Crystal	Space group	System	Theory	Remark	Result
tetragonal La<sub>2</sub>HfRh<sub>4</sub>Ge<sub>3</sub>	P-4m2, tetragonal	v<sub>Rh</sub><sup>0</sup> (site 1 of 3), 30-atom cell	DFT (PBEsol)	-	average DOS within approximately ±0.4 eV of the Fermi level 0.614 states/eV per atom
orthorhombic K<sub>4</sub>IBrCl<sub>2</sub>F<sub>4</sub>	Amm2, orthorhombic	-	HSE12s	doubtful: it includes the strain energy of another functional's geometry	excess enthalpy over a mechanical mixture of I4mm K<sub>2</sub>BrClF<sub>2</sub> and I4mm K<sub>2</sub>IClF<sub>2</sub> -3.039 meV atom⁻¹
rhombohedral Fe<sub>6</sub>Mn<sub>2</sub>Co	R-3, rhombohedral	-	hybrid DFT (HSE06)	-	magnetic moment per atom 3.1 Bohr magnetons per atom
orthorhombic Ti<sub>2</sub>Cl<sub>3</sub>I<sub>3</sub>	Amm2, orthorhombic	Xe<sub>i</sub><sup>0</sup>, 32-atom cell, from the pure elements	rVV10	-	formation enthalpy 1.7 eV
rhombohedral Co<sub>3</sub>Cu<sub>5</sub>	R-3m, rhombohedral	-	DFT (PBEsol)	without LO-TO splitting	top zone-centre optical mode 283 cm-1
monoclinic Ti<sub>2</sub>Ni<sub>3</sub>Si<sub>4</sub>	P2<sub>1</sub>/c, monoclinic	-	DFT (r2SCAN)	-	average DOS within approximately ±0.4 eV of the Fermi level 0.436 states/eV per atom
tetragonal Ta<sub>2</sub>Ru<sub>3</sub>Al	P4/mmm, tetragonal	-	r²SCAN+rVV10	-	ΔH<sub>f</sub> -0.6 eV atom⁻¹
tetragonal Cd<sub>4</sub>ZnTe<sub>5</sub>	I-4m2, tetragonal	v<sub>Cd</sub><sup>0</sup> (site 2 of 2), 30-atom cell, from the pure elements	SOGGA11	doubtful: it includes the strain energy of another functional's geometry	formation enthalpy 3.1 eV
monoclinic Ge<sub>3</sub>Se<sub>4</sub>(110) surface	C2/m, monoclinic	10.7 Å film	DFT (LDA)	-	workfunction 5.0 eV
Sc<sub>5</sub>Si<sub>2</sub>Te<sub>2</sub>	-	(001) slab, about 11 Å thick (on the ordered crystal's own axes), with Y for the outermost Sc	DFT (PBEsol)	-	workfunction 2.7 eV
rhombohedral NbW<sub>2</sub>Mo<sub>3</sub>Co<sub>7</sub>	R3m, rhombohedral	Co<sub>Nb</sub><sup>0</sup>, 52-atom cell, from the pure elements	DFT (PBEsol)	-	formation enthalpy 0.8 eV
Hf6GaBi2	P-62m	-	MS1	-	average DOS within approximately ±0.4 eV of the Fermi level 0.396 states/eV per atom